DFT results

[PBEsol] substitutional Al on Ti sites at the (101) twin boundary in C54 TiSi2, areal solute density 1.24 atoms/nm², lattice parameters ordered a < b < c (remark: not checked against measurements): lowest segregation energy relative to the same kind of site in bulk TiSi2 (negative if bound) = -0.21 eV